Computed values

Q: What does r2SCAN+rVV10 give for rutile-type TiO₂ with 1 Sn substituted for Ti per 8 formula units (coherent (101) epilayer on MoO₂ substrate, SG P1) (remark: not checked against measurements; for one orientation of the dopants)?
A: The ⟨Ti–X⟩ bond length is 1.952 angstrom, the shortest Ti bond length is 1.854 angstrom, the ECoN(Ti) is 5.4, the maximum Ti displacement from the ideal position is 0.22 angstrom, the ⟨Sn–X⟩ bond length is 2.067 angstrom and the shortest Sn bond length is 2.036 angstrom.

Task: estimate the r2SCAN+rVV10 result for anatase TiO2 with 1 Al for Ti and 1 Sb for Ti in 16 formula units (lowest arrangement found, stress-free, space group Pmm2) (remark: not checked against measurements).
Answer: ⟨Ti–X⟩ bond length 1.944 angstrom, ECoN(Ti) 5.9, ⟨Al–X⟩ bond length 1.910 angstrom, ECoN(Al) 6, ⟨Sb–X⟩ bond length 1.967 angstrom and ECoN(Sb) 6

Task: estimate the r2SCAN+rVV10 result for (Al + Ta)-doped rutile TiO₂ (8-f.u. cell, Ti sites substituted with 1 Al and 1 Ta) ((101) film strained to lattice-match MoO₂, minimum-energy configuration among those sampled, P1 space group) (remark: not checked against measurements; for one orientation of the dopants).
Answer: ⟨Ti–X⟩ bond length 1.950 angstrom, shortest Ti bond length 1.782 angstrom, ECoN(Ti) 5.3, maximum Ti displacement from the ideal position 0.23 angstrom, ⟨Al–X⟩ bond length 1.938 angstrom and shortest Al bond length 1.881 angstrom

Task: estimate the r2SCAN+rVV10 result for the rutile phase of TiO₂ ((101) layer biaxially strained by +2%, P1 space group) (remark: not checked against measurements; its symmetry isn't settled).
Answer: ⟨Ti–X⟩ bond length 1.959 angstrom, shortest Ti bond length 1.885 angstrom, ECoN(Ti) 5.8, maximum Ti displacement from the ideal position 0.11 angstrom and maximum O displacement from the ideal position 0.02 angstrom

Q: What does r2SCAN+rVV10 give for anatase TiO2 with 2 Bi for Ti and 1 O vacancy in 16 formula units (lowest arrangement found, stress-free, space group P-1) (remark: not checked against measurements; the anatase cell is partly reconstructed)?
A: The ⟨Ti–X⟩ bond length is 1.937 angstrom, the shortest Ti bond length is 1.794 angstrom, the ECoN(Ti) is 5.6, the maximum Ti displacement from the ideal position is 0.36 angstrom, the ⟨Bi–X⟩ bond length is 2.226 angstrom and the shortest Bi bond length is 2.168 angstrom.

Q: What does r2SCAN+rVV10 give for rutile-type TiO₂ with 1 Zr substituted for Ti per 8 formula units ((110) film coherently strained to SnO₂, space group Cm) (remark: not checked against measurements; functionals give different space groups; for one orientation of the dopants)?
A: The ⟨Ti–X⟩ bond length is 1.937 angstrom, the shortest Ti bond length is 1.754 angstrom, the ECoN(Ti) is 4.9, the maximum Ti displacement from the ideal position is 0.38 angstrom, the ⟨Zr–X⟩ bond length is 2.115 angstrom and the shortest Zr bond length is 2.094 angstrom.

Q: What does r2SCAN+rVV10 give for rutile-type TiO₂ with 6 Zr substituted for Ti per 8 formula units (one special quasirandom structure, stress-free, monoclinic Cm) (remark: not checked against measurements)?
A: The ⟨Ti–X⟩ bond length is 1.960 angstrom, the shortest Ti bond length is 1.870 angstrom, the ECoN(Ti) is 5.5, the maximum Ti displacement from the ideal position is 0.18 angstrom, the ⟨Zr–X⟩ bond length is 2.095 angstrom and the shortest Zr bond length is 2.060 angstrom.

Q: What does r2SCAN+rVV10 give for (Gd, Ta) co-doped TiO₂ in the α-PbO₂ structure (1 Gd and 1 Ta on Ti sites per 8 f.u.) (space group P1, fully optimized lattice, most stable atomic arrangement found) (remark: not checked against measurements; the α-PbO2-type cell is partly reconstructed; the α-PbO2-type cell's phonons weren't tested)?
A: The ⟨Ti–X⟩ bond length is 1.940 angstrom, the ECoN(Ti) is 5.5, the ⟨Ta–X⟩ bond length is 2.083 angstrom, the ECoN(Ta) is 6.9, the ⟨Gd–X⟩ bond length is 2.312 angstrom and the ECoN(Gd) is 7.2.

Task: estimate the r2SCAN+rVV10 result for a (101) superlattice of rutile TiO2 and SiO2 (1 and 1 cation planes in turn, stress-free, space group P21) (remark: not checked against measurements).
Answer: ⟨Ti–X⟩ bond length 1.939 angstrom, shortest Ti bond length 1.895 angstrom, ECoN(Ti) 5.9, maximum Ti displacement from the ideal position 0.10 angstrom, ⟨Si–X⟩ bond length 1.789 angstrom and shortest Si bond length 1.742 angstrom

Task: estimate the r2SCAN+rVV10 result for anatase-type TiO₂ with Ti-site co-doping by 1 Al and 1 P per 8 formula units (space group P1, fully optimized lattice, most stable atomic arrangement found) (remark: not checked against measurements).
Answer: ⟨Ti–X⟩ bond length 1.922 angstrom, ECoN(Ti) 5.3, ⟨Al–X⟩ bond length 1.881 angstrom, ECoN(Al) 5.6, ⟨P–X⟩ bond length 1.547 angstrom and ECoN(P) 4

Q: What does r2SCAN+rVV10 give for a (100) superlattice of rutile TiO2 and ZrO2 (5 and 1 cation planes in turn, stress-free, space group P2) (remark: not checked against measurements; the rutile cell can't hold a distortion that may lower it)?
A: The ⟨Ti–X⟩ bond length is 1.959 angstrom, the shortest Ti bond length is 1.899 angstrom, the ECoN(Ti) is 5.9, the maximum Ti displacement from the ideal position is 0.14 angstrom, the ⟨Zr–X⟩ bond length is 2.069 angstrom and the shortest Zr bond length is 2.049 angstrom.

Q: What does r2SCAN+rVV10 give for rutile-type TiO₂ with 1 Si substituted for Ti per 8 formula units (coherent (101) epitaxy on RuO₂, no misfit relaxation, film symmetry P-1) (remark: not checked against measurements)?
A: The ⟨Ti–X⟩ bond length is 1.944 angstrom, the shortest Ti bond length is 1.876 angstrom, the ECoN(Ti) is 5.8, the maximum Ti displacement from the ideal position is 0.15 angstrom, the ⟨Si–X⟩ bond length is 1.806 angstrom and the shortest Si bond length is 1.781 angstrom.